Calculated properties

Within ωB97X-D3(BJ), the transition state for the gas-phase protolysis reaction MoO₂BrF + HF → MoO₂F₂ + HBr (singlet reaction channel) is found to have an imaginary frequency ν‡ (absolute value) of 611 1/cm and a sum of Hirshfeld charges on the atoms of the first reactant of 0.09 e.
Ti–O bond cleavage in Ti(OH)F₂-OTi(OH)₃ (a cluster model of TiO₂) by HCl in aqueous solution (reactants plus 3 explicit H2O, preformed etchant complex conc. 1 M, incoming group attaches to the metal first) was studied in ωB97M-V/SMD//B3LYP-D4 (remark: this method missed its lab check; the vibrations don't confirm a saddle; the metal has fewer neighbors than in many solids, so may react far more easily than its film; the metal may hold too few waters; ωB97M-V's barriers on metals are below measured ones; forms with a further bridge, which can be much lower, were left out), where its Δ‡G at 25 °C (greatest increase from the reactants or any preceding local minimum, counting those off the path) equals 46.7 kJ/mol and its log10 of the per-bond transition state theory rate in s⁻¹ at 25 °C with 1 M preformed etchant complex equals 4.6.
Migration of the S_O–V_O pair in A-lanthanum oxide (path: the lowest for long-range travel within one plane, charge +2) was studied in GGA-PBEsol (remark: not checked against measurements), where its lowest principal value of the migration dipole tensor, P_saddle − ⟨P_ground⟩ with the ground state averaged over its orientations (positive when it dilates the lattice) equals -0.2 eV, its ΔP_2 (ΔP_1 ≤ ΔP_2 ≤ ΔP_3), principal values of the saddle-point elastic dipole minus the orientation-averaged ground-state dipole, positive = expansive equals 5.1 eV and its ΔP_max, largest principal elastic dipole of the transition state after subtracting the orientation-averaged ground-state dipole (positive for dilatation of the crystal) equals 10.8 eV.
Within HSE06 on r2SCAN geometries, a Zn atom (bonded to 4 O; 3.43 Å from the defect) at an O vacancy (charge 0; the missing O was bonded to 1 Ga and 3 Zn; nearest metals Zn at 1.4 Å, Zn at 1.8 Å, Zn at 1.9 Å, Ga at 3.0 Å and Zn at 3.4 Å) in amorphous Ga-Zn oxide (Ga:Zn = 1:5) (remark: such values missed their lab check; a learned potential made the glass; includes a lasting rearrangement of the glass) is found to have a ⁶⁷Zn NQCC (C_Q) of 20.0 MHz.
polar orthorhombic (Pca21) Hf0.5Zr0.5O2 with S on 1.56% of the anion sites (stress-free, one quasi-random Hf16Zr16O63S cell, single domain, axis 1 the long one and 3 along the polarization as counted from fluorite) was studied in r2SCAN+rVV10 (remark: not checked against measurements), where its stiffness matrix element C44 equals 89 GPa, its stiffness matrix element C55 equals 94 GPa and its stiffness matrix element C66 equals 130 GPa.
The ligand transfer F* + In(CH3)3 → CH3* + InF(CH3)2, which hands CH3 to a top Hf atom (originally bonded to 6 F) on HfF₄ (100) (1.52 nm^2 surface supercell) was studied in rev-vdW-DF2//r2SCAN+rVV10 (remark: r2SCAN+rVV10 missed its lab check on barriers), where its energy barrier from the adsorbed state equals 0.06 eV, its E_TS − E_separated reactants equals -0.71 eV and its reverse barrier from the adsorbed products equals 0.09 eV.
Within HISS, technetium substituting for zirconium (TcZr) in monoclinic zirconia (space group P2₁/c) (spin state with total moment 2 μB for defect charge -3 and 1 μB for defect charge -4, metastable form of the defect at charge -3) (remark: one charge is never the lowest (negative U); the carrier changes its orbital on the way; one vibration describes it poorly; from an extrapolated curve; such barriers missed their lab check, and real ones can be far lower) is found to have a classical activation energy for electron capture at charge -3, from the CC diagram of 0.35 eV.
Re dissolved in W₂C (ditungsten carbide) (space group P3̄1m) (Δμ_i ≤ 0 and vacancy E_f ≥ 0 as the only bounds on the rich limits, no limits from other compounds) was studied in optB86b-vdW on r2SCAN geometries (remark: not checked against measurements), where its equilibrium activation energy for diffusion by the interstitial mechanism, relative to its most stable site (W-rich limit) equals 6.01 eV and its equilibrium activation energy for diffusion by the interstitial mechanism, relative to its most stable site (C-rich limit) equals 6.09 eV.
Within ωB97M-V//ωB97X-D3(BJ), gaseous Ir(SiH2Cl)Cl4 (remark: the singlet is spin-contaminated, so the true gap may be twice this; a species has a lower, rearranged form; strong spin-orbit coupling is left out) is found to have an E(singlet) − E(triplet) of 22.8 kJ/mol.
The reaction Si-H + HCl → Si-Cl + H2 of one molecule with one Si-H bond in silicon-rich hydrogenated amorphous silicon nitride (SiN:H) with 13% H (modelled as Si52N56H16) (mean over 3 typical bonds) was studied in r2SCAN+rVV10 (remark: this method missed its lab check on reaction energies; the glass is a bond-switching model; many such bonds gave no path), where its E(reacted glass) + E(gas-phase by-product) − E(pristine glass) − E(gas-phase reactant) equals -0.48 eV.
Aluminum substituting for zirconium paired with aluminum substituting for zirconium (AlZr–AlZr) in ordered Hf₀.₅Zr₀.₅O₂ (space group Pc) (polar orthorhombic phase, Hf and Zr in alternate (001) planes, charge -1, spin 1/2, about C1 symmetry, nucleus: Zr with 7 O at 2.04 to 2.32 Å, 3.55 Å from the atom with the most spin) was studied in PBEsol on HSE06 geometries (remark: this charge is never the stable one), where its quadrupolar coupling constant of ⁹¹Zr equals -20.3 MHz and its spin density integrated over the atom's Voronoi cell equals 0.003 electrons.
Tin substituting for hafnium paired with tin substituting for hafnium (SnHf–SnHf) in monoclinic hafnium oxide (+1 charge state, S = 1/2, symmetry close to C1) was studied in r2SCAN on HSE06 geometries, where its total hafnium spin population equals -0.04 electrons, its total oxygen spin population equals 1.05 electrons and its total tin spin population equals -0.01 electrons.
S diffusion along the coincidence interface of Cu(001) with TiN(001) (13:9 heterointerface supercell, azimuthal angle 33.7°, misfit strain of 1.5% and 1.5% accommodated in TiN) was studied in GGA-PBEsol (remark: the same calculation in r2SCAN missed its lab check; an idealized interface), where its segregation energy referenced to the solute's lowest-energy site in bulk Cu (negative values favor segregation) equals -1.33 eV.
Within DD-PBE0 on HSE06 geometries, Y on Ge's site in alpha-quartz GeO2 (space group P3121) (charge +1, spin 1, about C1 symmetry, nucleus: O with 1 Ge at 1.81 Å and 1 Y at 2.44 Å, 2.91 Å from the atom with the most spin) (remark: a lower, rearranged state exists; the ground state is unsure) is found to have a ¹⁷O A_iso of -26.8 MHz, a uniaxial hyperfine constant b of the oxygen-17 nucleus (A∥ = a + 2b) of -69.1 MHz, a ¹⁷O NQCC of -14.5 MHz and a spin density integrated over the atom's Voronoi cell of 0.945 electrons.
Within binary-encounter-Bethe (BEB) theory on G0W0 levels//ωB97X-D3(BJ), gaseous Co(CO)3(NO) (name: tricarbonyl(nitrosyl)cobalt) (remark: not checked against measurements; spin-contaminated) is found to have a maximum total electron-impact ionization cross section of 15.8 Å² and an energy of the electron-impact ionisation cross-section maximum of 102 eV.
F at a subsurface interstitial site of Al-terminated NiAl(100) (weakest-bound F at 4.5 atoms/nm² (3/cell), most stable site at 2.15–4.3 Å depth, others still adsorbed) was studied in rev-vdW-DF2, where its perpendicular height of fluorine measured from the outermost atoms of the clean surface equals -4.14 angstrom, its F–Al NN distance equals 1.82 angstrom, its F–Ni NN distance equals 2.03 angstrom, its minimum separation between this F and the remaining F adatoms equals 7.05 angstrom and its partial charge on F from Bader analysis equals -1.00 e.
An O atom (bonded to 1 In, 1 Ga and 2 Zn; 3.11 Å from the defect) at an O vacancy (charge +2; the missing O was bonded to 1 In, 1 Ga and 2 Zn; nearest metals Zn at 1.9 Å, Ga at 2.2 Å, In at 2.6 Å, Zn at 2.7 Å and Zn at 3.0 Å) in low-density amorphous InGaZnO₄ (4.75 g/cm³) was studied in LAK on r2SCAN geometries (remark: such values missed their lab check; a learned potential made the glass; includes a lasting rearrangement of the glass), where its C_Q(¹⁷O) equals 3.58 MHz.
Within PBEsol on r2SCAN geometries, interstitial Ir in RuSi (space group Pm-3m) (remark: not checked against measurements; it pushes an atom of Ru off its site) is found to have a solution energy of Ir relative to bulk Ir of 7.59 eV.
Within HSE06-D3(BJ)//r2SCAN+rVV10, the reaction O-BCl(OH)* + H2O → O-B(OH)2* + HCl (co-reactant's ligand exchange; following O-H* + BCl3 → O-BCl2* + HCl and then O-BCl2* + H2O → O-BCl(OH)* + HCl; the grafted B is bonded to one O of the surface) on α-cristobalite SiO2(101) with 4.9 single silanols per nm² (1.63 nm² cell) (remark: r2SCAN+rVV10 missed its lab check on barriers) is found to have a reaction barrier with respect to the adsorbed initial state of 0.54 eV, a barrier height measured from the separated reactants of -0.20 eV, a reverse barrier from the adsorbed products of 0.64 eV and an overall E_a (max. rise from any state to a later state, incl. desorption) of 0.54 eV.
Within r2SCAN+rVV10//rev-vdW-DF2, the reaction Al(CH3CH(CH2)CH3)Cl2* → AlCl2* + CH3CH(CH2)CH3* on Al/Cu-terminated η2-CuAl(001) (axes b < c < a) (remark: the same calculation in rev-vdW-DF2 missed its lab check) is found to have an E_TS − E_IS, with the adsorbed reactant as initial state of 0.68 eV and a saddle-point energy with respect to the gaseous reactant of -1.72 eV.
Mg on Ge's site in diamond-cubic Ge (space group Fd-3m) (at the measured lattice, charge -1, spin 1/2, about Cs symmetry, nucleus: Ge with 4 Ge at 2.44 to 2.46 Å, 6.32 Å from the atom with the most spin, mean of 2 alike) was studied in HSE (remark: not fully relaxed; probably depends on the cell's size; sensitive to the k-mesh; the isotropic part lacks core polarization), where its smallest-magnitude principal value of the ⁷³Ge hyperfine tensor equals 0.45 MHz, its germanium-73 hyperfine tensor eigenvalue with the middle absolute value equals 0.54 MHz and its ⁷³Ge A-tensor eigenvalue of largest magnitude equals -4.03 MHz.
Within r2SCAN+rVV10, a surface Ir atom (bonded to 9 Ir, and to Cl of the adsorbate; 0.1 Å above the adsorbate-free surface's top heavy atom; one of 2 alike) beside intact adsorbed InCl3 on pristine Ir(111) (surface coverage 0.98 nm⁻²) (remark: at best metastable, as a reacted form is lower) is found to have a d_min(Ir–Ir) of 2.69 angstrom, an upper end of the Ir–Ir bond-length range of 2.78 angstrom and an interatomic distance of the Ir-Cl bond (substrate to adsorbate) of 2.41 angstrom.
Within HSE, Ti on Al's site in wurtzite AlN (space group P63mc) (charge 0, spin 1/2, about Cs symmetry, nucleus: N with 3 Al at 1.87 to 1.90 Å and 1 Ti at 1.96 Å, 1.96 Å from the atom with the most spin) is found to have an isotropic part of the nitrogen-14 hyperfine tensor of -2.89 MHz, an axial part b of the ¹⁴N hyperfine interaction (A∥ = a_iso + 2b) of -0.35 MHz, a ¹⁴N nuclear quadrupole coupling constant of -0.85 MHz, a η_Q of 0.28, a spin density integrated over the atom's Voronoi cell of 0.002 electrons and a s-projected spin magnetization within the atom's PAW sphere of -0.001 electrons.
Within r2SCAN + T-matrix and Boltzmann transport, cadmium substituting for silicon (CdSi) in β-silicon nitride (BTE-RTA, T = 300 K, q = -2, n_def = 1e20 cm⁻³, carrier-phonon scattering not included) (remark: this method missed its lab check on dopants that give free carriers; the defect's scattering is probably a little low; this method makes the pure crystal's conductivity far too high) is found to have a frequency at which the cumulative κ_L reaches 50% of its total of 4.5 THz and a phonon MFP Λ at κ_cum/κ_L = 50% of 50 nm.
Nitrogen substituting for oxygen (NO) in c-indium oxide (charge +2, spin 1/2, about C1 symmetry, nucleus: In with 5 O at 2.11 to 2.23 Å and 1 N at 2.32 Å, 2.32 Å from the atom with the most spin) was studied in HSE (remark: the isotropic part lacks core polarization), where its A_iso(¹¹⁵In) equals -99.7 MHz and its anisotropic ¹¹⁵In hyperfine interaction constant b (A∥ = a + 2b) equals 2.63 MHz.
non-polar orthorhombic (Pbcn) HfO2 with N on 3.12% of the anion sites and F on 3.12% of the anion sites (supercell of Hf₃₂O₆₀N₂F₂, σ_ij = 0 for all components) was studied in HSE06 on r2SCAN+rVV10 geometries (remark: not checked against measurements), where its shift of the highest occupied level from its position in the polar Pca2_1 phase, using anion alignment equals 0.21 eV and its lowest unoccupied level relative to that of the polar Pca21 phase, aligned at the anions equals 0.08 eV.
Within HSE06-D3(BJ)//r2SCAN+rVV10, the ligand transfer F* + AlCl(CH3)2 → Cl* + AlF(CH3)2, which hands Cl to a top Sn atom (originally bonded to 5 O and 1 F) on fluorinated rutile SnO2(110), with 9.3 F per nm² (1.29 nm² cell) (remark: r2SCAN+rVV10 missed its lab check on barriers; a barrierless path may exist; a higher saddle may lie on the way; a lower path may exist; a structure isn't fully relaxed; its electronic state is in doubt; other bonds change too; sensitive to the slab's thickness; the path was followed in a higher electronic state; the products lie above the transition state; the saddle covers only part of the step) is found to have a reaction barrier with respect to the path's starting point of 1.27 eV and an E_TS − E_separated reactants of -0.68 eV.
In–O bond cleavage in In(OH)F(H₂O)-OIn(OH)₂(H₂O) (a cluster model of In₂O₃) by H₃PO₄ in aqueous solution (3 additional explicit water molecules, 1 M etchant, pathway in which the metal first binds the incoming group) was studied in ωB97M-V/C-PCM//B3LYP-D4 (remark: this method missed its lab check; the metal has fewer neighbors than in many solids, so may react far more easily than its film; the metal may hold too few waters; ωB97M-V's barriers on metals are below measured ones; forms with a further bridge, which can be much lower, were left out), where its largest free energy barrier at 25 °C measured from the reactants or any preceding minimum equals 49.6 kJ/mol and its per-bond log10 TST rate (rate in s⁻¹) for 1 M etchant at T = 25 °C equals 4.1.
Within HSE, Ir on Si's site in diamond cubic Si (space group Fd-3m) (net spin 1 μB at charge 0 and 0 μB at charge -1) is found to have a mass-weighted structural difference ΔQ = (Σ m_i ΔR_i²)^½ between charge states 0 and -1 of 2.17 amu^½ Å and a peak atomic displacement for the 0/-1 charge-state pair of 0.11 angstrom.
Within r2SCAN+rVV10, the band of the rock of CH3 bonded to N (the 3rd highest in wavenumber of 4 such; one mode per cell) at the reacting site after the step SiMe3(NMe2) → SiMe3* + NMe2* on bare Mo(110) surface (supercell cross-section 1.1 nm²) (remark: such values missed their lab check in r2SCAN+rVV10; the product may have lower forms) is found to have a wave number (harmonic) of 1075 1/cm and a harmonic wavenumber with deuterium substituted for hydrogen of 828 1/cm.
Within B3LYP-D4/C-PCM, the intermediate in the aqueous cleavage of the Si-H bond of Si(OSiH3)(SiH3)2-H (a cluster model of silicon's native oxide) by NH2O⁻ (3 further explicit waters, etchant at 1 mol/L, associative path; at this point: adduct) is found to have a Si-H bond distance (bond to the leaving group) of 1.501 angstrom.
Within optB88-vdW on rev-vdW-DF2 geometries, an ordered monolayer of the phosphonic acid C12H27O3P (R-PO(OH)2 → RPO3* + H2, R = dodecyl) on pristine Al(111) (remark: not checked against measurements; a thicker slab binds a little more weakly; a small difference, which magnifies errors) is found to have a differential reaction energy per molecule from 3.63 to 4.15 molecules/nm² (negative = favorable) of -4.9 eV.